Simulation summary

We ran DFT-PBE on cubic Co₇Ti₄Si₆ in Im-3m (cell parameters taken from Ti₄Co₇Ge₆) and found that its density of states within about 0.4 eV of the Fermi level is 0.508 states/eV per atom. We ran DFT-PBEsol on monoclinic NiPt₇Ge₃Si₅ in Pm (-2.4% isotropic strain within the (001) plane) and found that its density of states within about 0.4 eV of the Fermi level is 0.300 states/eV per atom, its energy relative to the unstrained cell is 14.13 meV/atom and its mean in-plane stress, positive in tension is -6.157 GPa. We ran DFT-PBE on trigonal NbTaC in P3m1 (-1.2% uniaxial deformation along [1-100]) and found that its density of states within about 0.4 eV of the Fermi level is 0.368 states/eV per atom, its energy relative to the unstrained cell is 2.136 meV/atom and its uniaxial stress, positive in tension is -3.936 GPa. When MnPtTe2 in P-3m1 (+1.5% uniaxial strain along [11-20]) is calculated with DFT-PBE, the density of states within about 0.4 eV of the Fermi level is 0.648 states/eV per atom, the largest spin moment on one atom is 3.607 μB, the energy relative to the unstrained cell is 0.138 meV/atom and the uniaxial stress, positive in tension is 0.395 GPa.